{"compound": "YMg2ZrAu4", "space_group": "P4/mmm", "system": "recoil-free γ-ray resonance absorption by gold-197", "method": "DFT-r2SCAN", "Au quadrupole splitting [mm/s]": 0.57, "Vzz at the Au nucleus [×10²¹ V/m²]": 4.83, "EFG asymmetry parameter η at the Au site": 0.82}
{"compound": "Ce2Co15Ga2", "space_group": "R-3m", "method": "r2SCAN + SOC", "MAE/V [MJ/m³]": 0.40, "MCA energy [meV per magnetic atom]": 0.036, "magnetocrystalline anisotropy field μ₀H_A [T]": 0.96, "magnetic hardness parameter √(K/(μ₀M_s²))": 0.68, "theoretical maximum energy product [kJ/m³]": 218}
{"compound": "TiPdZn", "space_group": "P-62m", "method": "DFT-r2SCAN", "paramagnetic Curie temperature θp [K]": 154}
{"compound": "BaZr2F10", "space_group": "C2/c", "system": "hole transport", "method": "r2SCAN + SOC", "remark": "The holes are so heavy that they may hop rather than move in bands, which the calculation assumes", "maximum PF/τ at 300 K [×10¹⁰ W/(m K² s)]": 3.1}
{"compound": "Ca3Mn2O7", "space_group": "Cmcm", "expt.": "Ca3Mn2O7 (Ruddlesden-Popper, Cmc21): Néel temperature 115 K (approximate, onset of magnetic reflections, neutron diffraction)", "method": "DFT-r2SCAN", "Neel temperature [K]": 88, "magnetic transition temperature (MFA) [K]": 159, "paramagnetic Curie temperature θp [K]": -211, "magnon bandwidth W [meV]": 29, "maximum magnon propagation speed [km/s]": 11, "lowest magnon velocity [km/s]": 3.6}
{"compound": "Ca2PuIr2", "space_group": "Immm", "system": "recoil-free γ-ray resonance absorption by iridium-193", "method": "DFT-r2SCAN", "Ir quadrupole splitting [mm/s]": 3.20, "Vzz at the Ir nucleus [×10²¹ V/m²]": 20.4, "EFG asymmetry parameter η at the Ir site": 0.32}
{"compound": "BaLaAgSeS2", "space_group": "Cmcm", "method": "r2SCAN + SOC", "equilibrium electron-hole pair density of the undoped crystal at 900 K [per cm³]": 3.6e+14}
{"compound": "Cd4ZnO5", "space_group": "I4", "method": "DFT-r2SCAN", "r.m.s. amplitude of thermal vibration of Cd along the c-axis at T = 298 K [Å]": 0.079, "rms thermal displacement of Cd atoms normal to the c axis at 298 K [Å]": 0.077, "r.m.s. amplitude of thermal vibration of Zn along the c-axis at T = 298 K [Å]": 0.117, "rms thermal displacement of Zn atoms normal to the c axis at 298 K [Å]": 0.082, "r.m.s. amplitude of thermal vibration of O along the c-axis at T = 298 K [Å]": 0.102, "rms thermal displacement of O atoms normal to the c axis at 298 K [Å]": 0.091}
{"compound": "BaSrAu2Bi2", "space_group": "P-3m1", "method": "r2SCAN+rVV10", "Vzz at the Au nucleus [×10²¹ V/m²]": 31.7, "EFG asymmetry parameter η at the Au site": 0.00, "modulus of the gold nuclear quadrupole coupling e²Qq/h [MHz]": 419, "position of the highest-frequency peak in the gold NQR spectrum [MHz]": 209}
{"compound": "ZrW2 on AlGaN2(10-10)", "method": "DFT-r2SCAN", "interfacial energy per unit area (γ_int) [J m-2]": 1.04}
{"compound": "La3InO6", "space_group": "Cmc21", "system": "La on In's site, in the growth that favours it most", "method": "r2SCAN with HSE06 band edges", "remark": "further charges may be stable", "defect formation energy of the +1 charge state for EF at the valence band edge [eV]": -0.19, "defect formation energy of the 0 charge state for EF at the valence band edge [eV]": 0.70}
{"compound": "LaFe2Al5", "space_group": "Immm", "method": "r2SCAN + SOC", "La orbital moment for magnetization along the a axis [μB]": -0.006, "Fe orbital moment for magnetization along the a axis [μB]": 0.059, "Fe orbital moment for magnetization along the c axis [μB]": 0.053}
{"compound": "Sr2Hf3O8", "space_group": "C2/m", "system": "Nb_Hf defect, site 4h at 0 0.26 0.5", "method": "r2SCAN with HSE06 band edges", "donor level (0/+) above Ev [eV]": 4.22, "donor level (0/+) below Ec [eV]": 1.73, "acceptor level (-/0) above Ev [eV]": 4.89, "acceptor level (-/0) below Ec [eV]": 1.06, "double acceptor level (2-/-) above Ev [eV]": 5.54, "double acceptor level (2-/-) below Ec [eV]": 0.42}
{"compound": "FeCoGaGe", "space_group": "F-43m", "method": "r2SCAN + SOC", "MAE/V [MJ/m³]": 1.37, "MCA energy [meV per magnetic atom]": 0.41}
{"compound": "ZnIrCl6", "space_group": "C2", "method": "DFT-r2SCAN", "Curie point Tc [K]": 140, "spin-wave stiffness coefficient [meV Å²]": 444, "A_exch [pJ/m]": 0.99}
{"compound": "tetragonal scheelite BiVO4", "system": "antisite vanadium on the Bi sublattice", "method": "r2SCAN with HSE06 band edges", "ZPL for capture of a valence-band hole (initial charge state 0) [eV]": 1.68}
{"compound": "Fe4O5F3", "space_group": "P1", "method": "DFT-r2SCAN", "Curie point Tc [K]": 320, "magnetic transition temperature (MFA) [K]": 730}
{"compound": "SrSiN2", "space_group": "P2_1/c", "system": "Sr_i defect, in the growth that favours it most", "method": "r2SCAN with HSE06 band edges", "remark": "further charges may be stable", "defect formation energy of the +2 charge state for EF at the valence band edge [eV]": 0.61}
{"compound": "Na3Co2PdO6", "space_group": "C2", "method": "DFT-HSE06", "calculated band gap [eV]": 2.5}
{"compound": "Pd2PtSn2", "space_group": "Cmc2_1", "method": "DFT-r2SCAN", "Vzz at the Pt nucleus [×10²¹ V/m²]": 1.18, "EFG asymmetry parameter η at the Pt site": 0.85}
{"compound": "Mn2AuGe2", "space_group": "Pmma", "method": "r2SCAN + SOC", "MAE/V [MJ/m³]": 0.77, "MCA energy [meV per magnetic atom]": 0.20, "magnetocrystalline anisotropy field μ₀H_A [T]": 4.3, "magnetic hardness parameter √(K/(μ₀M_s²))": 2.21, "theoretical maximum energy product [kJ/m³]": 39}
{"compound": "BaCu2SiSeS3", "space_group": "P1", "method": "DFT-r2SCAN", "1D u_rms(Ba) at 298 K [Å]": 0.119, "1D u_rms(Cu) at 298 K [Å]": 0.157, "1D u_rms(Si) at 298 K [Å]": 0.101, "1D u_rms(Se) at 298 K [Å]": 0.116, "1D u_rms(S) at 298 K [Å]": 0.115}
{"compound": "Th2CH", "space_group": "P3m1", "method": "DFT-r2SCAN", "plasma frequency [eV]": 3.01, "Fermi velocity vF (rms) [×10⁵ m/s]": 4.11, "ρλ [×10⁻¹⁶ Ω m²]": 23.5, "plasma frequency along the direction where it is lowest [eV]": 2.97, "largest intraband plasma frequency [eV]": 3.10, "ρ0λ along the best axis [×10⁻¹⁶ Ω m²]": 21.9}
{"compound": "GaAlO3", "space_group": "Pna2_1", "system": "V_Al defect, site 4a at 0.19 0.16 0.41, in the growth that favours it most", "method": "r2SCAN with HSE06 band edges", "defect formation energy of the +2 charge state for EF at the valence band edge [eV]": 3.06}
{"compound": "Ca3Al2Si2", "space_group": "Immm", "method": "HSE06 + SOC", "Seebeck coefficient along c at zero doping and T = 300 K [μV/K]": -5}
{"compound": "film of Y2MoO6(100) on AlP(100)", "method": "r2SCAN+rVV10", "ideal work of separation (W_sep) [J m-2]": 1.29}
{"compound": "Cu2CdGeSe3S", "space_group": "Cm", "method": "DFT-r2SCAN", "1D u_rms(Cu) at 298 K [Å]": 0.136, "1D u_rms(Cd) at 298 K [Å]": 0.128, "1D u_rms(Ge) at 298 K [Å]": 0.093, "1D u_rms(Se) at 298 K [Å]": 0.103, "1D u_rms(S) at 298 K [Å]": 0.102}
{"compound": "KMnSn2Cl8", "space_group": "P-1", "method": "r2SCAN+U+rVV10 shifted to the HSE06 gap", "photon energy at which the direct absorption coefficient reaches 10 μm⁻¹ [eV]": 2.52}
{"compound": "Bi10O12(SeO4)3", "space_group": "C2", "system": "Pb on Bi's site, site 4c at 0.24 0.5 0.82, in equilibrium with the phases into which the crystal would decompose", "method": "r2SCAN with HSE06 band edges", "remark": "further charges may be stable", "defect formation energy of the +1 charge state for EF at the valence band edge [eV]": 0.10}
{"compound": "scheelite-type SrMoO4", "space_group": "I4_1/a", "system": "Mo_i defect, in the growth that favours it most", "method": "r2SCAN with HSE06 band edges", "remark": "further charges may be stable", "formation energy with the Fermi level at midgap [eV]": 1.19}
{"compound": "La4Sn2Bi", "space_group": "I-42d", "method": "DFT-r2SCAN", "spin-wave stiffness coefficient [meV Å²]": 1360, "A_exch [pJ/m]": 1.8}
{"compound": "α-La2W2O9", "system": "La_W defect, site 2i at 0.34 0.35 0.8, in the growth that favours it most", "method": "r2SCAN with HSE06 band edges", "defect formation energy of the +3 charge state for EF at the valence band edge [eV]": 1.69, "defect formation energy of the +2 charge state for EF at the valence band edge [eV]": 2.31, "defect formation energy of the +1 charge state for EF at the valence band edge [eV]": 3.44, "defect formation energy of the 0 charge state for EF at the valence band edge [eV]": 5.18, "defect formation energy of the -2 charge state for EF at the valence band edge [eV]": 9.14, "defect formation energy of the -3 charge state for EF at the valence band edge [eV]": 10.86}